Ag4TiSiTe6 [Cm]
functional: HSE
mean bond length at the Ti site for 4-fold coordination: 2.627 Å
mean bond length at the Si site for 4-fold coordination: 2.526 Å